Simulation summary

r²SCAN predicts that the point defect Fe_{Sn} in rutile tin dioxide in P4₂/mnm (charge state -1, 5 unpaired electrons) has an on-site force constant of Fe (softest direction) of 10.1 eV/Å², an on-site force constant of Fe (intermediate direction) of 11.7 eV/Å² and an on-site force constant of Fe (stiffest direction) of 17.1 eV/Å².

HSE06 gives the point defect Fe_{Si} in 4H-silicon carbide in P6₃mc (4H, Si(h) site, charge state +2, 2 unpaired electrons) (remark: from a small supercell, whose images affect the defect strongly) an on-site force constant of Fe (softest direction) of 18.7 eV/Å², an on-site force constant of Fe (intermediate direction) of 19.1 eV/Å² and an on-site force constant of Fe (stiffest direction) of 19.1 eV/Å².

r²SCAN gives the point defect Feᵢ in C (carbon) in Fd3̄m (q = +2) an on-site force constant of Fe (softest direction) of 52.0 eV/Å², an on-site force constant of Fe (intermediate direction) of 52.8 eV/Å² and an on-site force constant of Fe (stiffest direction) of 52.8 eV/Å².